DFT results

Q: What does r2SCAN meta-GGA give for MgZr$_{2}$Rh (space group P4mm) (at 6 GPa)?
A: The lowest zone-centre optic mode frequency (negative when imaginary) is 135.3 cm^-1.

Q: What does PET-OMat-S (machine-learned potential) give for Ti$_{2}$N (dititanium nitride) (space group P$\bar{3}$m1) (on the lattice of Hf2N)?
A: The lowest zone-centre optic mode frequency (negative when imaginary) is 181.0 cm^-1.

Task: estimate the r2SCAN meta-GGA result for Rb2CsTcO4 (space group I-4).
Answer: lowest zone-centre optic mode frequency (negative when imaginary) 47.38 cm^-1, average ε$_{∞}$ 3.125 and static refractive index n(0) averaged over directions 1.768

Task: estimate the SevenNet-0 (machine-learned potential) result for BaRh$_{2}$Mg$_{3}$ (space group P6/mmm) (remark: doubtful: it relaxed to a cell whose proportions differ from the given one's by over 8%).
Answer: lowest zone-centre optic mode frequency (negative when imaginary) 60.28 cm^-1